Calculated properties

GeLaO8SiTa (I-4m2), ε_biax = +1.5% in the (100) plane, all other strains zero | AM05 (remark: doubtful) | average electron effective mass 2.13 m_0
TiSiO4 (titanium orthosilicate) (Ima2), pressurized to 3 GPa | PBE (remark: doubtful) | orientationally averaged effective hole mass (harmonic average) 1.877 m_0